hexagonal La₃CSb (space group P6₃/mmc) was studied in v2-sregTM, where its N(E) within ~0.4 eV of EF equals 0.815 states/eV per atom. Iron substituting for molybdenum (next to 2 S and 4 Te) in monoclinic Mo₃TiS₂Te₆ (space group Pm) (1 in 6) was studied in rVV10, where its N(E) within ~0.4 eV of EF equals 0.538 states/eV per atom, its spin polarization near the Fermi level equals 9.06 %, its net spin magnetisation per cell equals 1.68 μB and its largest local magnetic moment (spin contribution) equals 1.752 μB.